According to r²SCAN, Zr on Hf's site next to a vacancy of O in monoclinic HfO2 [P21/c] (charge 0, on the O site with 4 Hf at 2.14 to 2.25 Å, atom: O with 3 Hf at 2.16 to 2.21 Å and 1 Zr at 2.22 Å, 2.2 Å from the defect) (remark: the vacancy's electrons may be shared out unevenly) has a ground-state Bader charge of O of -1.37 e and a shift in the QTAIM atomic charge of O from its value in the defect-free crystal of -0.02 e.
According to r²SCAN, Li on Zn's site next to a vacancy of O in wurtzite ZnO [P63mc] (charge +1) has a Bader charge of one O atom 3.4 Å from the defect center of -1.26 e, a q_Bader(O) averaged over 2 atoms 3.5 Å from the defect center of -1.26 e, a q_Bader(Zn) averaged over 2 atoms 3.7 Å from the defect center of 1.27 e, a q_Bader(Zn) averaged over 2 atoms 3.9 Å from the defect center of 1.27 e and a q_Bader(O) averaged over 2 atoms 4.3 Å from the defect center of -1.26 e.
At the r2SCAN on r2SCAN+rVV10 geometries level, an O atom (bonded to 2 Si of the surface) of reacted H2O2 (split into H2O (with no bond to the surface) and O (on Si)) on Si(100)-(2×1), with one Cl on each dimer atom (coverage 0.85 per nm²) (remark: other products may be lower) shows a Bader charge on O in the ground state of -1.62 e, a Bader charge of O with the core hole (hole charge included) of -0.95 e and a gain in QTAIM electron population of the adsorbate due to the core hole (exaggerates the charge transfer) of 0.32.
At the r²SCAN level, hafnium-site tungsten neighboring a vacant zirconium site in HfZrO4 [Pc] (defect with net charge -2 in the polar orthorhombic polymorph, (001) planes occupied alternately by hafnium and zirconium) shows a Bader charge of one O atom 3.8 Å from the defect center of -1.28 e, a Bader charge of one O atom 3.9 Å from the defect center of -1.30 e and a Bader charge of one O atom 4.1 Å from the defect center of -1.27 e.
At the r2SCAN on r2SCAN+rVV10 geometries level, an O atom (in C11H20O2; bonded to C, and to Si of the surface; accepting an H bond from O) of reacted 2,2,6,6-tetramethyl-3,5-heptanedione (enol) (turned into C12H23O2 (with CH3 from the slab, on Si)) on amorphous SiO2 with 4.1 Si-CH3 per nm² (coverage 0.34 per nm²) (remark: one small patch, and a learned potential made the glass; other products may be lower) shows a Bader charge on O in the ground state of -1.42 e, a Bader charge of O with the core hole (hole charge included) of -0.81 e and a gain in QTAIM electron population of the adsorbate due to the core hole (exaggerates the charge transfer) of 0.28.
At the r2SCAN on r2SCAN+rVV10 geometries level, a surface O atom (bonded to Al, and to C of the adsorbate; accepting an H bond from O; 0.7 Å below the adsorbate-free surface's top heavy atom) beside reacted MeCHO (bonded to the surface, from which H2O came loose) on a-Al2O3 functionalized with OH at 7.2 groups/nm² (at a coverage of 0.90/nm²) (remark: one small patch, and a learned potential made the glass; the surface is metastable, as it has a lower form; other products may be lower) shows a Bader charge on O in the ground state of -1.35 e and a Bader charge of O with the core hole (hole charge included) of -0.76 e.
According to r²SCAN, Si on Ga's site next to interstitial O in InGaZnO4 [P2/m] (Ga and Zn ordered in rows, charge -1, on the O site with 2 Ga at 1.89 to 1.90 Å and 2 Zn at 1.99 to 2.34 Å) has a Bader charge of one O atom 3.5 Å from the defect center of -1.31 e, a Bader charge of one O atom 3.6 Å from the defect center of -1.30 e, a Bader charge of one O atom 3.8 Å from the defect center of -1.31 e and a Bader charge of one O atom 5.1 Å from the defect center of -1.30 e.
According to r²SCAN, an O atom (bonded to 1 Hf at 2.04 Å and 3 Ti at 2.13 to 2.14 Å; 1.2 Å outside the electrode's outer plane that the polarization points towards) in a stack of orthorhombic Hf0.5Zr0.5O2 capacitor with TiN(111) electrodes and an excess of 5.6 oxygen atoms per nm² (remark: one small model of the interface; the oxide has a head-to-head domain wall) has a Bader charge on O in the ground state of -1.39 e.